First-principles data

the surface reaction CH2C(C)CH2O(ads) + O(ads) → CH2C(C)CHO(ads) + OH(ads) on Ru(10-15) was studied in rev-vdW-DF2 (remark: this method missed its lab check), where its activation barrier from reactants adsorbed at infinite separation equals 1.49 eV.
the reaction Rh(hfac)(CO)2* + O* → Rh(CO)2* + CF3C(O)2CHC(CF3)O* on Rh(211) (hfac: hexafluoroacetylacetonate) was studied in r²SCAN+rVV10//rev-vdW-DF2 (remark: the same calculation in rev-vdW-DF2 missed its lab check; the path may rise further; the barrier may be too low, as DFT didn't follow the whole path; a much lower path may exist; only an estimate, as no saddle converged; the slab's lower magnetic state isn't used), where its activation barrier from reactants adsorbed at infinite separation equals 1.28 eV.